Q: What does HSE06 ΔSCF on r2SCAN+rVV10 geometries give for a Cl atom (in BCl; bonded to B) of the adsorbed product of the step O-H* + O-BCl2* → (O)2BCl* + HCl (earlier: BCl3 binds at O-H and loses Cl as HCl) on hydroxylated α-Al2O3(0001), with 15.3 bridging OH per nm² (coverage 0.73 per nm²) (remark: not checked against measurements; the product may have lower forms)?
A: The core-level Cl 2p3/2 binding-energy shift (relative to Cl bonded to B in gaseous BCl3) is -4.41 eV.